[DFT (PBE)] tin disulfide (SnS₂) (space group Fd3̄m, #227), (0 0 1) facet, film thickness 7.9 Å: average nearest-neighbor distance ⟨d_NN⟩ = 2.539 Å, slab thickness d between the centres of the outermost atoms = 5.752 Å, minimum distance between any two atoms = 2.489 Å